## SrMg2Sb2 in #164, Sr_i defect
DFT-HSE06 results
remark: further charges may be stable
transition level ε(2+/+) measured from the VBM: 1.41 eV
transition level ε(2+/+) measured down from the CBM: 0.09 eV
transition level ε(+/0) measured from the VBM: 1.48 eV
transition level ε(+/0) measured down from the CBM: 0.02 eV

## wurtzite aluminum nitride, (Sc_Al + C_N) complex
DFT-HSE06 results
binding energy of the complex (positive if bound) for C_N^3+ + Sc_Al^0 ⇌ (C_N-Sc_Al)^3+: 0.85 eV
binding energy of the complex (positive if bound) for C_N^0 + Sc_Al^0 ⇌ (C_N-Sc_Al)^0: 0.43 eV
binding energy of the complex (positive if bound) for C_N^- + Sc_Al^0 ⇌ (C_N-Sc_Al)^-: -0.06 eV

## Ag2MgGeSe4 in I-4
r2SCAN+rVV10 results
ΔE_hull: 29 meV/atom
cohesive energy (E_coh): 3.40 eV per atom
density: 5.13 g/cm3

## 3C-silicon carbide, tantalum interstitial migration, +4 charge state, unpaired electrons: 1
RPA+ on HSE06's orbitals results
remark: this method missed its lab check
energy barrier for migration in three dimensions: 2.33 eV

## ε-Cu3Sn in Pmmn, dilute Ge solute
DFT-r2SCAN results
remark: it replaces Sn
dissolution enthalpy under solute-saturated conditions: 0.11 eV
relaxation volume ΔV_rel: -6.1 Å³ per solute atom

## ordered W0.5Mo0.5S2 in #164
r2SCAN+rVV10 with HSE06 band edges results
remark: only lower bounds
Fermi-level limit for hole doping measured upward from the top of the valence band: -2.72 eV

## C6H5Br3Se in C2/c, (010) surface, ending in 2 H over 2 H, 4 C, C2H2, C2H2 and 4 C, from the bulk band edges
r2SCAN+rVV10 results
E_vac − E_VBM: 5.3 eV

## ordered Mg0.25Cd0.75Se in #215, Nd_Cd defect
r2SCAN+rVV10 with HSE06 band edges results
remark: 4f levels left out
transition level ε(+/0) measured from the VBM: 2.01 eV
transition level ε(+/0) measured down from the CBM: 0.02 eV